## Y6In2GaP3 (C2/m)
LDA results
calculated band gap: 0.00 eV

## ZnIn2Se4 (P-42m)
PBEsol results
calculated band gap: 0.89 eV
lab value: ZnIn2Se4 (phase not stated): band gap 1.82 eV (single crystal, photoelectric measurements)

## YCu2Al3 (P6/mmm), +4.5% shear strain between [0001] and [11-20]
r2SCAN results
calculated band gap: 0.00 eV

## monoclinic InGa4AlNAs5 (Cm, #8)
SCAN+rVV10 results
calculated band gap: 0.00 eV

## Zn2GeSiSb2As2 (C2)
HSE06 results
calculated band gap: 0.68 eV

## rhombohedral MgY2SnO6 (R-3, #148)
DD-RSH-CAM results
calculated band gap: 7.17 eV

## cubic Ir7Rh (Fm-3m, #225)
MS2 results
calculated band gap: 0.00 eV

## orthorhombic ordered RbAuSe0.5Te0.5 (Amm2, #38)
HSE06 results
calculated band gap: 2.57 eV

## AuRhO2 (R-3m)
WC results
calculated band gap: 0.31 eV

## CuPt-type PdAg
optB88-vdW results
calculated band gap: 0.00 eV

## tetragonal ordered Mg0.2Hg0.8Se (I-4, #82)
r2SCAN results
remark: doubtful: the gap is so narrow that the bands may be crossed or inverted
calculated band gap: 0.11 eV

## monoclinic CsAlTe2 (C2/c, #15)
r2SCAN results
calculated band gap: 2.43 eV

## trigonal Ni2In3 (P-3m1, #164)
HSE06 results
calculated band gap: 0.00 eV

## Sr2PdH4 (I4/mmm)
LDA results
calculated band gap: 0.91 eV

## cubic indium nitride
HSE06 results
calculated band gap: 0.54 eV
lab value: band gap 0.61 eV (zincblende, direct)

## orthorhombic Zn3Se2Te (C222, #21)
evGW0@PBEsol results
calculated band gap: 1.01 eV

## rhombohedral Ga7N3Sb4 (R3, #146)
HSE06 results
calculated band gap: 0.55 eV

## Hf2PtSe3STe2 (Cm), +2% biaxial strain in the (001) plane
HSE06+D3(BJ) results
calculated band gap: 0.79 eV

## orthorhombic ZrNbTi2N4 (Pmm2, #25)
r2SCAN results
calculated band gap: 0.00 eV

## tetragonal Sn3Ge2C (I-4m2, #119)
mBEEF results
calculated band gap: 0.00 eV

## HfAg2 (P6/mmm)
rSCAN results
calculated band gap: 0.00 eV

## tetragonal ScCuAg (I4mm, #107)
r2SCAN results
calculated band gap: 0.00 eV

## B2 rhodium aluminide
LDA+SOC results
calculated band gap: 0.00 eV

## TaRuPt4 (F-43m)
HISS results
calculated band gap: 0.00 eV

## tetragonal ordered AlP0.2As0.8 (I-4m2, #119)
r2SCAN+D3(BJ) results
calculated band gap: 1.76 eV

## Ta2V3Cr (R-3m)
HSE06 results
calculated band gap: 0.00 eV

## RuAu3 (Pm-3m), on the lattice of RuPt3
BEEF-vdW results
calculated band gap: 0.00 eV

## Cs3RbS2 (P-4m2), at 1.5 GPa
v2-sregTM results
calculated band gap: 1.85 eV

## rhombohedral AuIrS2 (R-3m, #166)
r2SCAN0 results
calculated band gap: 2.91 eV

## Mg3Zn4O7 (R3m), +1% biaxial strain in the (0001) plane
r2SCAN+D3(BJ)-ATM results
calculated band gap: 1.75 eV

## tetragonal Zr4NiGa (I422, #97)
WC results
calculated band gap: 0.00 eV

## tetragonal OsGa3 (P4_2/mnm, #136), at 9 GPa
TASK results
calculated band gap: 1.03 eV